Q: What does GGA-PBEsol give for an In atom occupying an Al lattice site (InAl) in BaCaCuAl (#160) (1 out of 7)?
A: The substitutional energy is -0.20 eV.

Task: estimate the LDA result for a Te atom occupying a S lattice site (TeS) in Al$_{2}$SSe$_{2}$ (#109) (1 out of 6) (remark: doubtful: it includes the strain energy of another functional's geometry).
Answer: substitutional energy 1.05 eV

Q: What does PET-OMat-S+D3(BJ) (machine-learned potential) give for substitutional Cl (ClI) (site 3 of 4) in iodine (#5) (1 out of 24)?
A: The substitutional energy is -0.41 eV.

Task: estimate the LDA result for Cr substituting for Ti (site 2 of 2) in gamma-Ti3O5 (C2/c) (1 in 12) (remark: doubtful: it includes the strain energy of another functional's geometry).
Answer: substitutional energy 3.23 eV

Q: What does HSE give for an As atom occupying a Se lattice site (AsSe) in ordered PbS$_{0.75}$Se$_{0.25}$ (#47) (1 out of 4) (remark: doubtful: it includes the strain energy of another functional's geometry)?
A: The substitutional energy is 1.92 eV.

Q: What does r²SCAN+D3(BJ)+SOC give for a N atom occupying a S lattice site (NS) (site 6 of 6) in NbSnS$_{3}$Se (#156) (1 out of 18)?
A: The substitutional energy is 1.07 eV.

Task: estimate the optPBE-vdW result for Pd substituting for Rh in Ir4Rh (C2/m) (1 in 6) (remark: doubtful: it includes the strain energy of another functional's geometry).
Answer: substitutional energy 0.47 eV

Q: What does HSE give for Cl substituting for C in La6In2CO (Fm-3m) (1 in 4) (remark: doubtful)?
A: The substitutional energy is -1.86 eV.

Task: estimate the r²SCAN+D3(BJ) result for Sb substituting for Te (next to 1 Ti and 2 Zr) in HfZr2TiTe8 (P2/m) (1 in 16).
Answer: substitutional energy 1.35 eV

Q: What does LDA give for a Ge atom occupying a Si lattice site (GeSi) in cadmium silicon phosphide chalcopyrite (1 out of 8) (remark: doubtful: it includes the strain energy of another functional's geometry)?
A: The substitutional energy is 0.55 eV.

Task: estimate the PET-MAD-S 1.6 (machine-learned potential) result for Sn substituting for Mo in A15 Mo3Ge (Pm-3n) (1 in 24).
Answer: substitutional energy 2.83 eV

Q: What does PET-OMat-S (machine-learned potential) give for Ni substituting for Co in Y4CoCu3 (Pmm2) (1 in 4)?
A: The substitutional energy is -0.61 eV.

Q: What does AM05 give for a Re atom occupying an Al lattice site (ReAl) in B2 ruthenium aluminide (1 out of 16) (remark: doubtful: it includes the strain energy of another functional's geometry)?
A: The substitutional energy is 0.92 eV.

Q: What does LDA give for a K atom occupying a Cs lattice site (KCs) in CsLiCdTe$_{2}$ (#119) (1 out of 9) (remark: doubtful: it includes the strain energy of another functional's geometry)?
A: The substitutional energy is 0.47 eV.

Task: estimate the GGA-PBEsol result for a Se atom occupying an O lattice site (SeO) (4-fold site) in orthorhombic lanthanum titanium trioxide (#62) (1 out of 24).
Answer: substitutional energy 5.38 eV

Q: What does r²SCAN+SOC give for Pd substituting for Au (5-fold site) in LaAu3In4 (P4/mmm) (1 in 12) (remark: doubtful: it includes the strain energy of another functional's geometry)?
A: The substitutional energy is -0.09 eV.

Task: estimate the SevenNet-0 (machine-learned potential) result for a Ni atom occupying an Ir lattice site (NiIr) (next to 4 Ir and 8 Nb) in Nb$_{3}$Ir$_{4}$Zn (#123) (1 out of 16).
Answer: substitutional energy 1.11 eV

Task: estimate the LDA result for Sb substituting for Y in 2H-YCuO2 (P63/mmc) (1 in 8) (remark: doubtful: it includes the strain energy of another functional's geometry).
Answer: substitutional energy 6.72 eV

Q: What does SOGGA11 give for a P atom occupying a Se lattice site (PSe) (site 4 of 4) in ordered PtS$_{0.2}$Se$_{0.8}$Te (#156) (1 out of 12) (remark: doubtful: it includes the strain energy of another functional's geometry)?
A: The substitutional energy is -0.25 eV.

Q: What does SevenNet-0 (machine-learned potential) give for an Al atom occupying a Zn lattice site (AlZn) (next to 8 Hf, 1 Pt and 5 Zn) in Hf$_{5}$PtZn$_{4}$ (#123) (1 out of 16) (remark: doubtful: it relaxed to a cell whose proportions differ from the given one's by over 8%)?
A: The substitutional energy is -0.51 eV.

Q: What does PET-OMat-S (machine-learned potential) give for a Pt atom occupying a Ge lattice site (PtGe) in tetragonal germanium dioxide (1 out of 8)?
A: The substitutional energy is 3.46 eV.

Q: What does HSE give for a Cu atom occupying a Pd lattice site (CuPd) (site 1 of 7) in Pd$_{14}$ZnAs (#38) (1 out of 28) (remark: doubtful: it includes the strain energy of another functional's geometry)?
A: The substitutional energy is -0.36 eV.

Q: What does GGA-PBEsol give for a Tl atom occupying a Cd lattice site (TlCd) (site 3 of 5) in Cd$_{5}$ZnS$_{5}$Te (#156) (1 out of 20)?
A: The substitutional energy is 1.51 eV.

Q: What does PET-OMat-S (machine-learned potential) give for an Ag atom occupying a Mg lattice site (AgMg) in alpha-PbO2-type magnesium fluoride (1 out of 8)?
A: The substitutional energy is 7.73 eV.

Task: estimate the PET-OMAD-S (machine-learned potential) result for Cd substituting for Ga in Au9Ga2Bi (P6/mmm) (1 in 6).
Answer: substitutional energy 0.43 eV

Task: estimate the GGA-PBEsol result for a Rb atom occupying a Ba lattice site (RbBa) in Ba$_{2}$CaReO$_{6}$ (#225) (1 out of 8).
Answer: substitutional energy 1.97 eV

Q: What does LDA give for a Mo atom occupying a Cu lattice site (MoCu) in Ba$_{2}$CuO$_{3}$ (#71) (1 out of 5) (remark: doubtful: it includes the strain energy of another functional's geometry)?
A: The substitutional energy is -1.60 eV.

Task: estimate the PET-OMat-S+D3(BJ) (machine-learned potential) result for Ti substituting for Sc in ScCo (Pm-3m) (1 in 16).
Answer: substitutional energy -0.10 eV

Task: estimate the r²SCAN-L result for a Ni atom occupying a Rh lattice site (NiRh) in A15 Cr$_{3}$Rh (#223) (1 out of 8) (remark: doubtful: it includes the strain energy of another functional's geometry).
Answer: substitutional energy -0.15 eV

Task: estimate the r²SCAN result for an Y atom occupying a Ba lattice site (YBa) (site 2 of 2) in nine-layer rhombohedral barium ruthenate (1 out of 6).
Answer: substitutional energy -0.47 eV

Q: What does r²SCAN-L give for a Cr atom occupying a Ta lattice site (CrTa) in 1T-tantalum disulfide (1 out of 9) (remark: doubtful: it includes the strain energy of another functional's geometry)?
A: The substitutional energy is 0.63 eV.

Q: What does HSE give for a S atom occupying a P lattice site (SP) (next to 1 Ga and 3 In) in In$_{5}$Ga$_{2}$P$_{2}$As$_{5}$ (#8) (1 out of 6)?
A: The substitutional energy is 0.25 eV.